Computed values

| Crystal | Space group | Case | Method | Remark | Result |
|---|---|---|---|---|---|
| rutile NbO₂ | - | - | PBE | - | DOS near EF (about ±0.2 eV) 0.521 states/eV per atom |
| YSc₂AlN₄ | Pmm2 | - | PBEsol | - | formation energy per atom -1.7 eV/atom |
| cubic perovskite BaRuO₃ | Pm3̄m | at 4 GPa | HSEsol | - | largest on-site spin moment 1.088 μB |
| Sc₄GaAl₃N₈ | Pm | +2% uniaxial strain along [100] | PET-OMAD-S (machine-learned potential) | - | elastic strain energy 4.704 meV/atom; uniaxial stress σ (positive in tension) 7.463 GPa |
| TiPtS2Se2 | C2/m | - | MACE-MPA-0 (machine-learned potential) | doubtful: it includes the strain energy of another functional's geometry | formation energy per atom -0.7 eV/atom |
| Rh₂AuAg | P2/m | - | PBEsol | - | DOS near EF (about ±0.2 eV) 1.363 states/eV per atom; ⟨vF⟩ 3.203 10⁵ m/s |
| 3R-GaSe | - | +2.4% biaxial strain in the (0001) plane, other dimensions held | rev-vdW-DF2 | - | softest optical mode frequency at q = 0 (negative if unstable) 56.95 cm⁻¹ |
| Hf₅ZrN₆ | P6̄2m | +2.25% uniaxial strain along [0001] | PBE | - | volume 12 A^3/atom |
| Ca3GeS | Imma | -4.5% uniaxial strain along [010] | PET-OMat-S+D3(BJ) (machine-learned potential) | - | elastic strain energy 8.666 meV/atom; uniaxial stress σ (positive in tension) -2.357 GPa |
| BiSb₃Se₂Te₄ | Cm | +0.8% biaxial strain in the (001) plane | MACE-MPA-0 (machine-learned potential) | - | elastic strain energy 0.417 meV/atom; ⟨σ∥⟩ (tension positive) 0.240 GPa |
| Ge₃Si₃N₈ | R3 | - | PBE | doubtful | harmonic average of the effective mass of holes over crystal directions 1.545 m_e |
| Sn₂Se₃Te | - | two-dimensional crystal | HSE06 | doubtful: the step to a band edge, which was taken from another method's bands, may not hold here | computed direct gap Eg,dir 0.569 eV |